First-principles data

crystal	symmetry	system	method	remark	average electron effective mass [mₑ]
W2MoO9	Cmmm	+2% uniaxial strain along [010]	DFT (PBE)	doubtful: the gap is so narrow that the bands may be inverted	0.23
Zn5S4Se	R3m	at 12 GPa	PBE+D4	-	0.19